1. wurtzite ZnO in P63mc, In on Zn's site next to interstitial H, net spin 1 μB at charge +1 and 0 μB at charge 0, in a metastable form at charge 0: r²SCAN (remark: one charge is never the lowest (negative U); the pair isn't bound at some charges; one charge would lose its carrier to a band; this method missed its lab check) (1+/0) donor level above the valence band 1.38 eV, (1+/0) donor level below the conduction band -0.12 eV
2. 1T-SnSe2 (monolayer, free-standing), defect: Ni adatom: rev-vdW-DF2 (remark: at one charge the adatom has sunk in, nearly as a split interstitial; such values missed their lab check) (2+/1+) double donor level above the valence band -0.57 eV, (2+/1+) double donor level below the conduction band 1.29 eV, position of the +2/+1 defect transition level relative to E_vac -6.75 eV